First-principles data

Compound; Space group; System; Theory; Result
BaCa2LaAg4; R-3m; -; HSEsol; density of states within about 0.4 eV of the Fermi level 0.592 states/eV per atom
D03-ordered triiron aluminide; -; zirconium on the aluminum site, 1 in 8; r²SCAN+rVV10; "density of states within about 0.4 eV of the Fermi level 0.714 states/eV per atom; spin polarisation near the Fermi level -49.31 %; net spin moment of the cell 58.76 μB; largest spin moment on one atom 2.725 μB"